Computed values

DD-PBE0 on r²SCAN geometries gives interstitial Pb in amorphous Al₂O₃ (q = +4 e, Fermi level in mid-gap, arithmetic mean over the global-minimum sites of the cells) (remark: not checked against measurements; a learned potential made the glass) a solution energy relative to a free lead atom of 2.85 eV.
PBEsol on rescaled r²SCAN geometries predicts that a sulfur interstitial defect (Sᵢ) in Pd (palladium) (space group Fm-3m) (most stable position, S coordination: 6 Pd, S source: S₂(g)) (remark: not checked against measurements; run without spin, though r2SCAN would give the crystal moments) has an E_sol (no ZPE) of -0.56 eV and an impurity solution energy after r2SCAN zero-point correction of -0.51 eV.
PBE0-D3(BJ) on r²SCAN+rVV10 geometries gives one He atom in methyl-terminated OSG (SiCOH) with Me/Si = 1.0 (Si₂₂C₂₂O₃₃H₆₆ cell) (most stable location in one simulation box, center-to-nearest-atom distance in undisturbed glass: 2.4 Å, shortest contact: He···H 2.50 Å) (remark: not checked against measurements; the glass is a bond-switching model) an E(host + dissolved gas) − E(host) − E(free gas) of -0.04 eV.
optB86b-vdW on r²SCAN geometries predicts that molybdenum at the tungsten position (Mo_W) in WC (tungsten carbide) (space group P-6m2) (element-rich limits at μi = μi(pure element) or where a vacancy formation energy reaches zero, other compounds neglected) (remark: not checked against measurements) has a heat of solution of bulk molybdenum at the W-rich limit of 0.04 eV and a heat of solution of bulk molybdenum at the C-rich limit of -0.45 eV.
r²SCAN+rVV10 on rescaled r²SCAN geometries gives a chlorine interstitial defect (Clᵢ) in Cu (copper) (space group Fm-3m) (most stable position, Cl coordination: 6 Cu, Cl source: Cl₂(g)) (remark: not checked against measurements; the small cell strains the interstitial, raising its energy) an E_sol (no ZPE) of 4.12 eV and an impurity solution energy after r2SCAN zero-point correction of 4.15 eV.
rev-vdW-DF2 on r²SCAN+rVV10 geometries gives one HCl molecule in sp²-bonded amorphous BN (most stable location in one simulation box, center-to-nearest-atom distance in undisturbed glass: 2.8 Å, shortest contact: H···N 2.34 Å) (remark: not checked against measurements; the glass is a bond-switching model; for the intact gas, which may also react with the glass) an E(host + dissolved gas) − E(host) − E(free gas) of -0.15 eV.
PBEsol on r²SCAN geometries predicts that molybdenum at the silicon position (Mo_Si) in TiSi₂ (titanium disilicide) (space group Fddd) (remark: not checked against measurements) has a heat of solution of molybdenum (references: bulk Mo and bulk Si) of 1.91 eV.
optB86b-vdW on r²SCAN geometries predicts that tantalum at the nickel position (Ta_Ni) in NiAl (nickel monoaluminide) (space group Pm-3m) (element-rich limits at μi = μi(pure element) or where a vacancy formation energy reaches zero, other compounds neglected) (remark: not checked against measurements) has a heat of solution of bulk tantalum at the Ni-rich limit of 2.88 eV and a heat of solution of bulk tantalum at the Al-rich limit of 1.81 eV.
r²SCAN+rVV10 on rescaled r²SCAN geometries gives phosphorus trapped by the aluminum vacancy in TiAl (titanium aluminide) (space group P4/mmm) (P coordinated by 8 Ti and 4 Al, vacancy formation energy included, P from PH₃ releasing H₂, removed Al referenced to elemental Al) (remark: not checked against measurements; run without spin, though r2SCAN would give the crystal moments) an E_sol (no ZPE) of -0.70 eV and an impurity solution energy after r2SCAN zero-point correction of -0.91 eV.
PBEsol on r²SCAN geometries gives copper at the nitrogen position (Cu_N) in V₂N (divanadium nitride) (space group P-31m) (most stable of the symmetry-inequivalent sites, chemical-potential limits from the pure elements or the onset of spontaneous vacancies, other compounds neglected) (remark: not checked against measurements) a heat of solution of bulk copper at the V-rich limit of 3.73 eV and a heat of solution of bulk copper at the N-rich limit of 7.11 eV.
RPBE on r²SCAN geometries predicts that sodium at the aluminum position (Na_Al) in TiAlN₂ (space group I4₁/amd) (chemically ordered alloy) (remark: not checked against measurements) has a heat of solution of sodium (references: bulk Na and bulk Al) of 1.54 eV.
r²SCAN+rVV10 on r²SCAN geometries predicts that interstitial Mo in amorphous Nb₂O₅ (q = +4 e, Fermi level in mid-gap, arithmetic mean over the global-minimum sites of the cells) (remark: not checked against measurements; a learned potential made the glass; charge or spin leaves the guest in some cells) has a solution energy with bulk molybdenum as the reference state of -3.71 eV and a solution energy relative to a free molybdenum atom of -9.69 eV.